First-principles data

Within LAK on r²SCAN geometries, a Zn atom (bonded to 4 O; to 3 O without the defect; 2.86 Å from the defect) at interstitial H (charge +1; as a hydroxyl; nearest metals In at 2.7 Å, In at 2.8 Å, Zn at 2.9 Å, In at 3.2 Å and In at 3.6 Å) in a-InGaZnO₄ at a low density of 4.75 g/cm³ (remark: such values missed their lab check; a learned potential made the glass; includes a lasting rearrangement of the glass) is found to have a C_Q(⁶⁷Zn) of 40.4 MHz.